DFT results

[DFT (PBEsol)] L10 NiFe, input structure in space group P4/mmm: density of electronic states g(E) within roughly 0.2 eV on either side of the Fermi level = 0.636 states/eV per atom, mean magnitude of the group velocity on the Fermi surface = 4.565 10⁵ m/s, spin polarization near the Fermi level = -31.71 %, largest atomic spin magnetic moment = 2.533 μB [expt.: Fe0.5Ni0.5 (alloy, Fm-3m): ordered moment 2.6 μB (for Fe, neutron diffraction and magnetometry)]
[DFT (PBEsol)] Li2MgSb [No. 123], with the lattice vectors of Li2MgBi: density of electronic states g(E) within roughly 0.2 eV on either side of the Fermi level = 0.231 states/eV per atom, mean magnitude of the group velocity on the Fermi surface = 8.031 10⁵ m/s
[DFT (PBE)] TaNbAsP [Imm2], +2.4% biaxial strain in the (001) plane, other dimensions held: density of electronic states g(E) within roughly 0.2 eV on either side of the Fermi level = 0.192 states/eV per atom, ΔE vs. the undeformed cell = 25.32 meV/atom, mean in-plane stress (negative in compression) = 9.739 GPa
[DFT (PBEsol)] HfW2MoN4 [No. 187], +0.5% [0001] uniaxial strain: density of electronic states g(E) within roughly 0.2 eV on either side of the Fermi level = 0.383 states/eV per atom, ΔE vs. the undeformed cell = 0.414 meV/atom, uniaxial stress (+ tensile, − compressive) = 2.963 GPa
[DFT (PBEsol)] MnVSi2 [No. 4]: density of electronic states g(E) within roughly 0.2 eV on either side of the Fermi level = 0.799 states/eV per atom, spin polarization near the Fermi level = 2.21 %, largest atomic spin magnetic moment = 0.692 μB
[PW91] ZrTiTa2Si2 [No. 38]: density of electronic states g(E) within roughly 0.2 eV on either side of the Fermi level = 0.861 states/eV per atom
[DFT (PBE)] LaPd3B [Pm-3m], at 4 GPa: density of electronic states g(E) within roughly 0.2 eV on either side of the Fermi level = 0.887 states/eV per atom, c11 = 200.3 GPa, c12 = 119.2 GPa, c44 = -28.06 GPa
[WC] IrCuAl6 [P-6m2]: density of electronic states g(E) within roughly 0.2 eV on either side of the Fermi level = 0.331 states/eV per atom